Crystal  Symmetry  Theory  Result
Ba<sub>2</sub>ZnSb<sub>2</sub>  Ibam, no. 72  the study of doping limits (r2SCAN+rVV10, against HSE06's band edges)  n-type doping limit below the conduction-band bottom 0.07 eV; p-type doping limit above the valence-band top -0.38 eV
Cu<sub>2</sub>ZnGeTeSe<sub>3</sub>  Cm, no. 8  the study of doping limits (r2SCAN+rVV10, against HSE06's band edges)  n-type doping limit below the conduction-band bottom 0.42 eV; p-type doping limit above the valence-band top -0.17 eV; lower doping limit -0.17 eV
NaSmGeO<sub>4</sub>  Pnma, no. 62  the study of doping limits (r2SCAN, against HSE06's band edges)  n-type doping limit below the conduction-band bottom 0.66 eV; p-type doping limit above the valence-band top 1.66 eV
Zr2FeNiSb2  R3m  the study of doping limits (r2SCAN, against HSE06's band edges)  n-type doping limit below the conduction-band bottom 0.088 eV; p-type doping limit above the valence-band top 0.67 eV
Sr<sub>6</sub>HfO<sub>8</sub>  Fm-3m, no. 225  the study of doping limits (r2SCAN, against HSE06's band edges)  n-type doping limit below the conduction-band bottom -0.24 eV; p-type doping limit above the valence-band top 1.46 eV
chalcopyrite LiInSe2  I-42d  the study of doping limits (r2SCAN, against HSE06's band edges)  n-type doping limit below the conduction-band bottom -0.16 eV; p-type doping limit above the valence-band top 0.54 eV
wurtz-stannite Ag<sub>2</sub>CdGeS<sub>4</sub>  -  the study of doping limits (r2SCAN, against HSE06's band edges)  n-type doping limit below the conduction-band bottom 0.36 eV; p-type doping limit above the valence-band top 0.21 eV
Sc<sub>3</sub>AlO<sub>6</sub>  R-3, no. 148  the study of doping limits (r2SCAN, against HSE06's band edges)  n-type doping limit below the conduction-band bottom 0.33 eV; p-type doping limit above the valence-band top 0.93 eV
AgZnGaS3  Cm  the study of doping limits (r2SCAN+rVV10, against HSE06's band edges)  n-type doping limit below the conduction-band bottom 0.66 eV; p-type doping limit above the valence-band top 0.09 eV
AgZn<sub>2</sub>InTe<sub>4</sub>  I-42m, no. 121  the study of doping limits (r2SCAN, against HSE06's band edges)  n-type doping limit below the conduction-band bottom 0.392 eV; p-type doping limit above the valence-band top 0.21 eV
CsNdHgTe<sub>3</sub>  Cmcm, no. 63  the study of doping limits (r2SCAN+rVV10, against HSE06's band edges)  n-type doping limit below the conduction-band bottom 0.277 eV; p-type doping limit above the valence-band top -0.06 eV
Sc<sub>2</sub>TeS<sub>2</sub>  Immm, no. 71  the study of doping limits (r2SCAN+rVV10, against HSE06's band edges)  n-type doping limit below the conduction-band bottom -0.24 eV; p-type doping limit above the valence-band top 0.39 eV; higher doping limit 0.39 eV
La<sub>3</sub>AsS<sub>6</sub>  Cmc2<sub>1</sub>, no. 36  the study of doping limits (r2SCAN, against HSE06's band edges)  n-type doping limit below the conduction-band bottom 1.077 eV
In<sub>2</sub>SnTe  I-42d, no. 122  the study of doping limits (r2SCAN, against HSE06's band edges)  n-type doping limit below the conduction-band bottom -0.53 eV; p-type doping limit above the valence-band top 0.12 eV
cubic CdO<sub>2</sub>  -  the study of doping limits (r2SCAN, against HSE06's band edges)  n-type doping limit below the conduction-band bottom 1.25 eV; p-type doping limit above the valence-band top -0.80 eV; lower doping limit -0.80 eV
Tl4SnTe3  I4/mcm  the study of doping limits (r2SCAN+rVV10, against HSE06's band edges)  n-type doping limit below the conduction-band bottom 0.42 eV